With r²SCAN, we obtain for Sb substituting for Cd (site 2 of 2) in Cd2HgS3 in P63mc (1 in 12) a lattice parameter along the a axis of 4.202 Å, a unit-cell edge length c of 20.48 Å, an average of the 4 shortest interatomic distances from the doping site of 2.700 Å and a ΔV/V (per-atom volumes) of 1.857 %.

With r²SCAN, we obtain for the point defect $\mathrm{Ir_{V}}$ in D022 VPt$_{3}$ in I4/mmm (1 in every 8 substituted) a lattice parameter along the a axis of 3.865 Å, a unit-cell edge length c of 7.901 Å, an average of the 12 shortest interatomic distances from the doping site of 2.776 Å and a ΔV/V (per-atom volumes) of 0.187 %.

With r²SCAN, we obtain for CaAs$_{2}$ in P2$_{1}$/m a lattice parameter along the a axis of 4.428 Å, a unit-cell edge length b of 3.754 Å and a unit-cell edge length c of 8.456 Å.

With r²SCAN, we obtain for TiIn$_{7}$As$_{5}$Sb$_{3}$ in Cm (distant dopant pair) a lattice parameter along the a axis of 12.42 Å, a unit-cell edge length b of 8.866 Å, a unit-cell edge length c of 18.72 Å and a d$_{min}$(Ti–Ti) of 6.081 Å.

Calculations on Co substituting for Pd in Sc3Pd2Ni in P4/mmm (1 in 8) with r²SCAN yield a lattice parameter along the a axis of 3.219 Å, a unit-cell edge length c of 9.766 Å, an average of the 8 shortest interatomic distances from the doping site of 2.779 Å and a ΔV/V (per-atom volumes) of -1.346 %.

With r²SCAN, we obtain for TiCoAl$_{2}$ in R-3m a lattice parameter along the a axis of 2.779 Å, a unit-cell edge length c of 26.11 Å, a ρ of 4.586 g/cm^3, an average nearest-neighbor distance of 2.610 Å and a minimum interatomic distance of 2.554 Å.

With r²SCAN, we obtain for AgCu$_{8}$Se$_{6}$ in R-3 a lattice parameter along the a axis of 6.806 Å and a unit-cell edge length c of 20.82 Å.

Calculations on the point defect $\mathrm{Ga_{Hg}}$ in CdHgZn$_{2}$Te$_{4}$ in Cm (1 in every 4 substituted) with r²SCAN yield a lattice parameter along the a axis of 16.52 Å, a unit-cell edge length b of 4.443 Å, a unit-cell edge length c of 7.806 Å, an average of the 4 shortest interatomic distances from the doping site of 2.773 Å and a ΔV/V (per-atom volumes) of -0.238 %.

Calculations on Ba2ZrTiO6 in P4mm with r²SCAN yield a lattice parameter along the a axis of 5.764 Å and a unit-cell edge length c of 4.200 Å.

With r²SCAN, we obtain for the point defect $\mathrm{S_{P}}$ in Ga$_{3}$AlP$_{2}$As$_{2}$ in Fmm2 (1 in every 8 substituted) a lattice parameter along the a axis of 7.886 Å, a unit-cell edge length b of 7.896 Å, a unit-cell edge length c of 11.11 Å, an average of the 4 shortest interatomic distances from the doping site of 2.461 Å and a ΔV/V (per-atom volumes) of 0.411 %.

Calculations on the point defect $\mathrm{K_{Cs}}$ (18-fold site) in Cs$_{6}$Fe$_{2}$O$_{5}$ in Cm (1 in every 12 substituted) with r²SCAN yield a lattice parameter along the a axis of 7.431 Å, a unit-cell edge length b of 12.24 Å, a unit-cell edge length c of 7.298 Å, an average of the 2 shortest interatomic distances from the doping site of 2.806 Å and a ΔV/V (per-atom volumes) of -1.801 %.

With r²SCAN, we obtain for the point defect $\mathrm{Pt_{Fe}}$ in FeAl (iron monoaluminide) in Pm-3m (Pt doping level: 12.5%) (remark: doubtful: the cells may be in different spin or electronic states, so their differences needn't come from the stated change) a lattice parameter along the a axis of 2.937 Å, an average of the 8 shortest interatomic distances from the doping site of 2.610 Å and a ΔV/V (per-atom volumes) of 9.470 %.

With r2SCAN+D3(BJ), we obtain for the point defect $\mathrm{Y_{Te}}$ (3-fold site) in β-diarsenic tritelluride in R-3m (1 in every 21 substituted) a lattice parameter along the a axis of 4.061 Å, an average of the 3 shortest interatomic distances from the doping site of 3.023 Å and a ΔV/V (per-atom volumes) of 1.133 %.

With r²SCAN, we obtain for the point defect $\mathrm{Zr_{Ti}}$ in TiTaCo$_{3}$Cu in R3m (1 in every 4 substituted) a lattice parameter along the a axis of 4.787 Å, a unit-cell edge length c of 11.39 Å, an average of the 16 shortest interatomic distances from the doping site of 2.849 Å and a ΔV/V (per-atom volumes) of 1.604 %.

With GGA-PBEsol, we obtain for the point defect $\mathrm{Hf_{Nb}}$ in NbTe$_{4}$ (niobium tetratelluride) in C2/c (1 in every 6 substituted) a lattice parameter along the a axis of 9.203 Å, a unit-cell edge length b of 9.217 Å, a unit-cell edge length c of 6.806 Å, an average of the 8 shortest interatomic distances from the doping site of 2.924 Å and a ΔV/V (per-atom volumes) of 0.773 %.

With r²SCAN, we obtain for La$_{2}$HfO$_{5}$ in Cmcm a lattice parameter along the a axis of 4.194 Å, a unit-cell edge length b of 12.03 Å and a unit-cell edge length c of 11.14 Å.